Computed values

compound; symmetry; lab value; theory; remark; ΔEf [eV atom⁻¹]
TaVSSe3; P3m1, No. 156; -; SevenNet-l3i5 (machine-learned potential); doubtful: it includes the strain energy of another functional's geometry; -0.78
MgTiF6; Fm-3m, No. 225; -; PBEsol; -; -3.51
SrPbSn2O6; P4/nbm; -; r²SCAN; -; -2.06
W2CrMn3; R-3m; -; TM; doubtful: it includes the strain energy of another functional's geometry; -0.02
Sn2Ge3S2Se3; R3m, No. 160; -; PET-OMat-S (machine-learned potential); -; -0.29
C6H22Br4N2Sn; P-1, No. 2; -; PBEsol+D3(BJ); doubtful: it includes the strain energy of another functional's geometry; -0.38
Pt3Se4Te2; Cm, No. 8; -; r2SCAN+D3(BJ); -; -0.43
SrCa2Te3; P-3m1, No. 164; -; HSE06; doubtful: it includes the strain energy of another functional's geometry; -1.87
Fe2Ir2Pd3; R3m, No. 160; -; MACE-MPA-0 (machine-learned potential); -; 0.00
Rb2In2As2O; C2/m; -; PBEsol+D3(BJ); -; -0.77
Nb2MoS2Se4; P3m1; -; HSE06+D3(BJ); doubtful: it includes the strain energy of another functional's geometry; -0.91
Li2ReO3; R-3c, No. 167; -; r²SCAN; "not the ground state; doubtful"; -1.82
TiO2-II; Pbcn; TiO2 (phase not stated): formation enthalpy -944.7 kJ/mol (298 K); PBEsol; -; -3.15
CaSiBr6; R-3; -; r²SCAN; -; -1.33
Sc3RuRh2Ga3; P-62m, No. 189; -; PBEsol; -; -0.78
ZnPb4S4Se; R3m, No. 160; -; HSE06; -; -0.53
NbSn2S6; C2/m, No. 12; -; r2SCAN+D3(BJ); -; -0.76
Cd4MgSe5; I-4, No. 82; -; r²SCAN; -; -0.90
GeO2; C2/m, No. 12; GeO2 (phase not stated): formation enthalpy -558 kJ/mol (298 K); r²SCAN; -; -1.82
Zr2Cr2AlC3; P63/mmc; -; r²SCAN; doubtful: it includes the strain energy of another functional's geometry; -0.50
InSeF; C2/m; -; r²SCAN; doubtful: it includes the strain energy of another functional's geometry; -1.59
Cd3HgZn4S8; R3m, No. 160; -; PET-OMat-S (machine-learned potential); -; -0.63
Nb4Mo2C3; P3m1, No. 156; -; HSE06; doubtful: it includes the strain energy of another functional's geometry; -0.49
Nb3Cr2; I4/mmm, No. 139; -; r2SCAN+rVV10; doubtful: it includes the strain energy of another functional's geometry; 0.17